| Formula | Space group | System | Method | Result |
|---|---|---|---|---|
| Al$_2$W$_3$Nb$_3$ | R32 | - | PET-OMAD-S (machine-learned potential) | Voigt–Reuss–Hill shear modulus 86.06 GPa; Hill-averaged Young's modulus 224.5 GPa; c$_{11}$ 301.6 GPa; c$_{12}$ 130.7 GPa; c$_{13}$ 143.6 GPa; c$_{33}$ 284.4 GPa |
| GaAuSc$_2$Ge$_2$ | Pmm2 | - | PBEsol | volume per atom 17.6 A^3/atom |
| ZrN | P6$_3$/mmc | - | r²SCAN+rVV10 | average DOS within approximately ±0.2 eV of the Fermi level 0.265 states/eV per atom |
| TaZrC | R3m | - | SevenNet-0 (machine-learned potential) | Voigt–Reuss–Hill shear modulus 52.26 GPa; Hill-averaged Young's modulus 143.8 GPa; c$_{11}$ 293.2 GPa; c$_{12}$ 144.3 GPa; c$_{13}$ 146.9 GPa; c$_{33}$ 280.9 GPa |
| ordered W$_{0.5}$Mo$_{0.5}$Te$_2$ | - | atomically thin sheet | PBE | ionisation energy 4.77 eV |
| CoIr$_2$Ru$_3$ | P-3m1 | under uniaxial strain of +1.5% in the [0001] direction | PBEsol | calculated electronic band gap 0.00 eV |
| ordered Ba$_{0.5}$Sr$_{0.5}$PtO$_3$ | P-6m2 | P = 2.5 GPa | r2SCAN | lattice constant a 5.508 Å; c 5.475 Å; calculated density 8.210 g/cm3; mean nearest-neighbour distance 2.177 Å; shortest center-to-vertex distance in the Sr coordination polyhedron 2.755 Å; longest Sr–X distance (X = first-shell neighbor) 2.755 Å |
| YSc2N3 | P-3m1 | -4.5% biaxial strain in the (0001) plane | PBEsol | volume per atom 11.4 A^3/atom |
| CSi$_3$ | P-4m2 | - | PW91 | average DOS within approximately ±0.2 eV of the Fermi level 0.130 states/eV per atom |
| Pb2HfSnO6 | P4mm | P4mm order with 67% unlike pairs | r2SCAN | calculated density 9.622 g/cm3; mean nearest-neighbour distance 2.143 Å |
| W$_2$VN$_3$ | R32 | R32 configuration, 67% heteroatomic pairs | r2SCAN | average DOS within approximately ±0.4 eV of the Fermi level 0.480 states/eV per atom |
| MoTe4Br | - | sheet, +2% uniaxial strain in its plane, at right angles to a shortest lattice vector, other dimensions held | HSE06@PBE | calculated electronic band gap 1.51 eV |